Computed values

Crystal & System & Functional & Remark & Reaction energy E$_r$ for occupying the vacant O site from ½Cl$_2$ (charge state going from 0 to +1, electron chemical potential at the CBM, negative if downhill) [eV] & Reaction energy E$_r$ for occupying the vacant O site from ½Cl$_2$ (charge state going from +2 to +1, electron chemical potential at the CBM, negative if downhill) [eV] \\
\hline
substitutional Cl at the O site in amorphous Ga$_2$O$_3$ & at an O site originally bonded to Ga at 1.79 Å, Ga at 1.86 Å, Ga at 1.98 Å & r2SCAN meta-GGA & a learned potential made the glass; not checked against measurements; one site in one model & -0.28 & -2.54 \\